DFT results

Crystal; Symmetry; Case; lab value; Functional; Result
cubic K2PtBr6; Fm-3m; -; a = 10.293 Å (K2PtCl6 type), density 4.66 g/cm³ (297 K); DFT-r2SCAN; "cell length a 10.37 angstrom; mass density 4.489 g/cm³; average nearest-neighbor distance 2.746 angstrom; minimum interatomic distance 2.484 angstrom"
HfSnS2Se2; P2/m; under +0.5% of biaxial strain in the (100) plane; -; PBE+D3(BJ); "cell length a 5.898 angstrom; b-axis lattice constant 3.713 angstrom; cell length c 6.588 angstrom"